Computed values

crystal, case, theory, remark, result
polar orthorhombic (Pca21) Hf0.5Zr0.5O2 with N on 3.12% of the anion sites and compensating vacancies on 1.56% of the O sites, "+2% biaxially strained (111) film, disorder represented by a single Hf16Zr16O61N2 SQS, concerted polarization flip along the tetragonal pathway", HSE06 on r2SCAN+rVV10 geometries, not checked against measurements, polarization reversal barrier 37.1 meV per formula unit
wurtzite AlN with Y on 33.3% of the cation sites, "(0001) film at 0% biaxial strain, one quasi-random Al32Y16N48 cell, lowest unconstrained path found for polarization reversal in 48 formula units", LDA, not checked against measurements, polarization reversal barrier 31.7 meV per formula unit
"Al,W-codoped polar orthorhombic HfO2 (Pca2₁) with 12.5% Al and 6.25% W on the cation sites", "cell relaxed to zero stress, single Hf26Al4W2O64 SQS, lowest-energy polarization inversion path found with no imposed uniformity, 32 f.u.", LDA, not checked against measurements; the path passes a structure below both polar states; its saddle is one of uniform reversal, polarization reversal barrier 5.8 meV per formula unit
wurtzite GaN co-doped with Ca (16.7% of cation sites) and Hf (16.7% of cation sites), "(0001) layer under equibiaxial strain of -2%, one Ga32Ca8Hf8N48 special quasi-random cell, domain-wall-free polarity inversion through the h-BN-like layered structure", r²SCAN, not checked against measurements, "polarization reversal barrier 408.6 meV per formula unit; ΔE(reversed − initial), same dopant site occupancy -1.8 meV per formula unit; half the switched polarization along c 123.7 μC/cm2"
wurtzite Al0.75Sc0.25N with substitutional Ca (2.08% of cations) and substitutional O (2.08% of anions), "stress-free, single Al35Sc12CaN47O special quasirandom structure, collective polarization reversal through the hexagonal-BN-like intermediate", r²SCAN, not checked against measurements, "polarization reversal barrier 136.7 meV per formula unit; ΔE(reversed − initial), same dopant site occupancy 12.2 meV per formula unit; half the switched polarization along c 115.5 μC/cm2"
wurtzite AlN co-doped with Zn (8.33% of cation sites) and Hf (8.33% of cation sites), "(0001) thin film, +2% epitaxial strain, one Al40Zn4Hf4N48 SQS supercell, lowest unconstrained path found for ferroelectric switching of 48 f.u.", LDA, not checked against measurements, polarization reversal barrier 70.6 meV per formula unit
wurtzite GaN with Be on 4.17% of the cation sites and Hf on 4.17% of the cation sites, "stress-free, one quasi-random Ga44Be2Hf2N48 cell, uniform polarization reversal through the layered hexagonal structure", LDA, not checked against measurements, "polarization reversal barrier 426.7 meV per formula unit; ΔE(reversed − initial), same dopant site occupancy -1.2 meV per formula unit; half the switched polarization along c 135.5 μC/cm2"
wurtzite AlN co-doped with Li (2.08% of cation sites) and Hf (4.17% of cation sites), "stress-free, single Al45Hf2LiN48 special quasirandom structure, collective polarization reversal through the hexagonal-BN-like intermediate", GGA-PBEsol, not checked against measurements, "polarization reversal barrier 150.7 meV per formula unit; ΔE(reversed − initial), same dopant site occupancy -1.9 meV per formula unit; half the switched polarization along c 130.0 μC/cm2"
Cd-doped wurtzite ZnO with Cd on 8.33% of cation sites, "(0001) thin film, +2% epitaxial strain, one Zn44Cd4O48 SQS supercell, lowest unconstrained path found for ferroelectric switching of 48 f.u.", LDA, not checked against measurements, polarization reversal barrier 55.6 meV per formula unit
ZrO2 (polar orthorhombic Pca2₁) doped with Er on 6.25% of the cation sublattice and charge-balanced by vacancies on 1.56% of O sites, "(001) film, 0% biaxial strain, Zr30Er2O63 SQS cell, homogeneous polarization switching with polar and spacer layers interchanged", r²SCAN, not checked against measurements, "polarization reversal barrier 33.0 meV per formula unit; ΔE(reversed − initial), same dopant site occupancy 14.9 meV per formula unit; half the switched polarization along c 46.0 μC/cm2"
polar orthorhombic (Pca21) ZrO2 with Be on 3.12% of the cation sites and compensating vacancies on 1.56% of the O sites, "(111) film at +2% biaxial strain, one quasi-random Zr31BeO63 cell, uniform polarization reversal with oxygen crossing the cation planes, through Pbcm", LDA, not checked against measurements, "polarization reversal barrier 163.6 meV per formula unit; ΔE(reversed − initial), same dopant site occupancy 16.9 meV per formula unit; half the switched polarization along c 75.6 μC/cm2"
polar orthorhombic (Pca21) ZrO2 with N on 3.12% of the anion sites and compensating vacancies on 1.56% of the O sites, "(111) film at 0% biaxial strain, Zr32O61N2 cell, uniform polarization reversal through the tetragonal structure", r²SCAN, not checked against measurements, "polarization reversal barrier 32.9 meV per formula unit; ΔE(reversed − initial), same dopant site occupancy 11.4 meV per formula unit; half the switched polarization along c 47.3 μC/cm2"
In-doped wurtzite ZnO with In on 8.33% of cation sites and charge-compensating vacancies on 4.17% of cation sites, "stress-free, single Zn42In4O48 special quasirandom structure, collective polarization reversal through the hexagonal-BN-like intermediate", GGA-PBEsol, not checked against measurements, "polarization reversal barrier 80.6 meV per formula unit; ΔE(reversed − initial), same dopant site occupancy -4.5 meV per formula unit; half the switched polarization along c 78.6 μC/cm2"
w-ZnO with Na at 8.33% of the metal sites and charge-balancing vacancies at 4.17% of the O sites, "stress-free, single Zn44Na4O46 special quasirandom structure, collective polarization reversal through the hexagonal-BN-like intermediate", HSE06 on r2SCAN+rVV10 geometries, not checked against measurements, polarization reversal barrier 104.7 meV per formula unit
wurtzite ZnO with Zr on 2.08% of the cation sites and compensating vacancies on 2.08% of the cation sites, "stress-free, one quasi-random Zn46ZrO48 cell, lowest unconstrained path found for polarization reversal in 48 formula units", LDA, not checked against measurements, polarization reversal barrier 56.2 meV per formula unit
HfO2 (polar orthorhombic Pca2₁) doped with Nd on 6.25% of the cation sublattice and charge-balanced by vacancies on 1.56% of O sites, "-2% biaxially strained (111) film, disorder represented by a single Hf30Nd2O63 SQS, concerted polarization flip along the tetragonal pathway", GGA-PBEsol, not checked against measurements, "polarization reversal barrier 60.7 meV per formula unit; ΔE(reversed − initial), same dopant site occupancy 38.7 meV per formula unit; half the switched polarization along c 50.1 μC/cm2"